DFT results

Compound, Case, Theory, Interatomic distance of the newly created As-Si bond in the reaction product [Å], Interatomic distance of the newly created H-Si bond in the reaction product [Å]
otherwise Cl-passivated Si(001)-2×1 surface, "reaction AsH3(g) → AsH2* + H* (dissociative adsorption) at the two atoms of one dimer (bare Si and bare Si), 2.36 nm² supercell", r2SCAN+rVV10, 2.38, 1.49